Calculated properties

* conversion of [Zr(OH)2(H2O)6]²⁺ to [Zr(C7H4O3)(H2O)6]²⁺ in water with uptake of one C7H6O3 and loss of 2 H2O, ligand, in any protonation state: salicylate: ωB97M-V/C-PCM//B3LYP-D4 with no outer waters (remark: not checked against measurements, and ωB97M-V/SMD's mean absolute error on binding constants is 9.3 log units) log K at 25 °C 1.0
* the aqueous equilibrium [MoO4]²⁻ + H3PO4 ⇌ [MoO3(HPO4)]²⁻ + H2O, ligand, in any protonation state: phosphate: DLPNO-CCSD(T)/CBS//B3LYP-D4 plus ωB97M-V/SMD solvation with no outer waters (remark: not checked against measurements, and ωB97M-V/SMD's mean absolute error on binding constants is 9.3 log units) log K at 25 °C 10.5
* aqueous ligand-exchange step [TaO(OH)4(H2O)]⁻ + C6H6O3 = [TaO(C6H5O3)(OH)3]⁻ + 2 H2O, ligand, in any protonation state: maltolate: r2SCAN-D4/SMD//B3LYP-D4 with 12 explicit outer waters (remark: not checked against measurements, and ωB97M-V/SMD's mean absolute error on binding constants is 2.5 log units) log K at 25 °C 9.2
* formation of [Ge(C2H3O2)2(OH)4]²⁻ from [Ge(C2H3O2)(OH)5]²⁻ and C2H4O2 in aqueous solution with release of H2O, ligand, in any protonation state: acetate: PBE0-D3(BJ)/SMD//B3LYP-D4 with no outer waters (remark: not checked against measurements, and ωB97M-V/SMD's mean absolute error on binding constants is 9.3 log units) log K at 25 °C 4.1
* ligand exchange reaction [Hf(OH)2(H2O)6]²⁺ + C2H6O2 → [Hf(C2H5O2)(OH)(H2O)6]²⁺ + H2O in water, ligand, in any protonation state: ethylene glycol: PBE0-D3(BJ)/SMD//B3LYP-D4 with no outer waters (remark: not checked against measurements, and ωB97M-V/SMD's mean absolute error on binding constants is 9.3 log units) log K at 25 °C 0.7
* the aqueous equilibrium [Ge(OH)5]⁻ + C6H6O ⇌ [Ge(C6H5O)(OH)4]⁻ + H2O, ligand, in any protonation state: phenolate: DLPNO-CCSD(T)/CBS//B3LYP-D4 plus ωB97M-V/SMD solvation with no outer waters (remark: not checked against measurements, and ωB97M-V/SMD's mean absolute error on binding constants is 9.3 log units) log K at 25 °C 0.2
* formation of [Hf(C6H4NO2)(OH)5]²⁻ from [Hf(OH)6]²⁻ and C6H5NO2 in aqueous solution with release of H2O, ligand, in any protonation state: picolinate: ωB97M-V/SMD//B3LYP-D4 with 12 explicit outer waters plus a DLPNO-CCSD(T) correction found without them (remark: not checked against measurements, and ωB97M-V/SMD's mean absolute error on binding constants is 2.5 log units; a structure keeps a stray imaginary mode) log K at 25 °C 6.0
* the aqueous equilibrium [MoO(OH)3(H2O)] + NH2OH ⇌ [MoO(NH2OH)(OH)3(H2O)], ligand, in any protonation state: hydroxylamine: r2SCAN-D4/SMD//B3LYP-D4 with 12 explicit outer waters (remark: not checked against measurements, and ωB97M-V/SMD's mean absolute error on binding constants is 2.5 log units) log K at 25 °C 4.1
* complexation reaction [MoO(OH)3(H2O)] + C2H8O7P2 ⇌ [MoO(C2H6O7P2)(OH)(H2O)2] + H2O in aqueous medium, ligand, in any protonation state: 1-hydroxyethane-1,1-diphosphonate: LC-ωPBE-D3(BJ)/SMD//B3LYP-D4 with no outer waters (remark: not checked against measurements, and ωB97M-V/SMD's mean absolute error on binding constants is 9.3 log units) log K at 25 °C 10.2
* ligand exchange reaction [TiO(H2O)5]²⁺ + C6H5NO2 → [TiO(C6H5NO2)(H2O)4]²⁺ + H2O in water, ligand, in any protonation state: picolinate: ωB97M-V/SMD//B3LYP-D4 with no outer waters (remark: not checked against measurements, and ωB97M-V/SMD's mean absolute error on binding constants is 9.3 log units) log K at 25 °C 3.9, ΔrG° at 25 °C -22.3 kJ mol⁻¹
* complexation reaction [Pt(NH3)(OH)4(H2O)] + NH3 ⇌ [Pt(NH3)2(OH)4] + H2O in aqueous medium: DLPNO-CCSD(T)/CBS//B3LYP-D4 plus ωB97M-V/SMD solvation with no outer waters (remark: not checked against measurements, and ωB97M-V/SMD's mean absolute error on binding constants is 9.3 log units) log K at 25 °C 13.6
* complexation reaction [Ru(OH)4(H2O)2] + H3PO4 ⇌ [Ru(H2PO4)(OH)3(H2O)2] + H2O in aqueous medium, ligand, in any protonation state: phosphate: PBE0-D3(BJ)/SMD//B3LYP-D4 with no outer waters (remark: not checked against measurements, and ωB97M-V/SMD's mean absolute error on binding constants is 9.3 log units) log K at 25 °C 9.4
* conversion of [Hf(OH)2(H2O)6]²⁺ to [Hf(C2H2O3)(H2O)6]²⁺ in water with uptake of one C2H4O3 and loss of 2 H2O, ligand, in any protonation state: glycolate: ωB97M-V/SMD//B3LYP-D4 with 12 explicit outer waters (remark: not checked against measurements, and ωB97M-V/SMD's mean absolute error on binding constants is 2.5 log units) log K at 25 °C 7.8, ΔrG° at 25 °C -44.5 kJ mol⁻¹
* the aqueous equilibrium [Zr(OH)4(H2O)2] + C4H7NO4 ⇌ [Zr(C4H5NO4)(OH)2(H2O)2] + 2 H2O, ligand, in any protonation state: iminodiacetate: LC-ωPBE-D3(BJ)/SMD//B3LYP-D4 with no outer waters (remark: not checked against measurements, and ωB97M-V/SMD's mean absolute error on binding constants is 9.3 log units) log K at 25 °C 15.7
* aqueous equilibrium [MoO3(HPO4)]²⁻ + H3PO4 + H2O ⇌ [MoO2(HPO4)(H2PO4)(OH)(H2O)]²⁻, ligand, in any protonation state: phosphate: DLPNO-CCSD(T)/CBS//B3LYP-D4 plus ωB97M-V/SMD solvation with no outer waters (remark: not checked against measurements, and ωB97M-V/SMD's mean absolute error on binding constants is 9.3 log units) log K at 25 °C 3.6
* complexation reaction [Sb(OH)3] + H4SiO4 ⇌ [Sb(H3SiO4)(OH)2] + H2O in aqueous medium, ligand, in any protonation state: silicate: ωB97M-V/SMD//B3LYP-D4 with 12 explicit outer waters (remark: not checked against measurements, and ωB97M-V/SMD's mean absolute error on binding constants is 2.5 log units) log K at 25 °C 1.7, ΔrG° at 25 °C -9.5 kJ mol⁻¹
* the aqueous equilibrium [TaO(OH)3(H2O)2] + C9H7NO ⇌ [Ta(C9H6NO)(OH)4] + 2 H2O, ligand, in any protonation state: 8-hydroxyquinolinate: ωB97M-V/SMD//B3LYP-D4 with 12 explicit outer waters (remark: not checked against measurements, and ωB97M-V/SMD's mean absolute error on binding constants is 2.5 log units) log K at 25 °C 8.6, ΔrG° at 25 °C -48.9 kJ mol⁻¹
* conversion of [Zr(C2H3O2)(OH)(H2O)5]²⁺ to [Zr(C2H3O2)2(H2O)4]²⁺ in water with uptake of one C2H4O2 and loss of 2 H2O, ligand, in any protonation state: acetate: LC-ωPBE-D3(BJ)/SMD//B3LYP-D4 with no outer waters (remark: not checked against measurements, and ωB97M-V/SMD's mean absolute error on binding constants is 9.3 log units) log K at 25 °C 2.8
* complexation reaction [Zr(OH)4(H2O)2] + C3H7NO3 ⇌ [Zr(C3H6NO3)(OH)3(H2O)2] + H2O in aqueous medium, ligand, in any protonation state: L-serinate: r2SCAN-D4/SMD//B3LYP-D4 with 12 explicit outer waters (remark: not checked against measurements, and ωB97M-V/SMD's mean absolute error on binding constants is 2.5 log units) log K at 25 °C 0.4
* complexation reaction [TeO(OH)2(H2O)] + C2H2O4 ⇌ [Te(C2HO4)(OH)3] + H2O in aqueous medium, ligand, in any protonation state: oxalate: LC-ωPBE-D3(BJ)/SMD//B3LYP-D4 with no outer waters (remark: not checked against measurements, and ωB97M-V/SMD's mean absolute error on binding constants is 9.3 log units) log K at 25 °C 5.5
* formation of [Hf(HPO4)(H2PO4)(OH)3(H2O)]²⁻ from [Hf(HPO4)(OH)4(H2O)]²⁻ and H3PO4 in aqueous solution with release of H2O, ligand, in any protonation state: phosphate: LC-ωPBE-D3(BJ)/SMD//B3LYP-D4 with no outer waters (remark: not checked against measurements, and ωB97M-V/SMD's mean absolute error on binding constants is 9.3 log units) log K at 25 °C 15.1